{"compound": "O6 Ta1 V1 Zr1", "space_group": "P42nm, tetragonal", "system": "at a temperature of 300 K", "method": "r²SCAN+U", "frequency at 50% cumulative lattice thermal conductivity for 100 nm grains [cm^-1]": 86, "frequency at 90% cumulative lattice thermal conductivity for 100 nm grains [cm^-1]": 254}